Simulation summary

- germanium, substitutional Au (Au_{Ge}), at the measured lattice, charge -2, spin 1/2, about Cs symmetry, nucleus: Ge with 4 Ge at 2.45 to 2.46 Å, 7.94 Å from the atom with the most spin, mean of 2 alike: hybrid DFT (HSE06) (remark: sensitive to the k-mesh; the isotropic part lacks core polarization) principal ⁷³Ge hyperfine value (smallest in size) -7.43 MHz, principal ⁷³Ge hyperfine value (middle in size) -7.64 MHz, principal ⁷³Ge hyperfine value (largest in size) -11.7 MHz
- α-quartz GeO2 (P3121), P on Ge's site next to Y on Ge's site, charge +1, spin 1/2, about C1 symmetry, nucleus: Ge with 4 O at 1.74 Å, 4.42 Å from the atom with the most spin: hybrid DFT (HSE06) (remark: a lower, rearranged state exists; the isotropic part lacks core polarization) principal ⁷³Ge hyperfine value (smallest in size) 0.75 MHz, principal ⁷³Ge hyperfine value (middle in size) 0.79 MHz, principal ⁷³Ge hyperfine value (largest in size) 0.81 MHz